r2SCAN+rVV10 with HSE06 band edges predicts that the Se_As defect in As4Ba3Si2 [#15] (Wyckoff site 8f, x = 0.24, y = 0.43, z = 0.25, optimal growth conditions for forming this defect) has a formation energy with Fermi level at valence band top (charge +1) of -0.05 eV and a formation energy with Fermi level at valence band top (charge 0) of 1.25 eV.
r2SCAN with HSE06 band edges predicts that the Li_Zn defect in CdP4Si2Zn [#82] (at the chemical potential limit most favorable to the defect) has a formation energy with Fermi level at valence band top (charge +1) of 1.83 eV, a formation energy with Fermi level at valence band top (charge 0) of 1.21 eV and a formation energy with Fermi level at valence band top (charge -1) of 1.25 eV.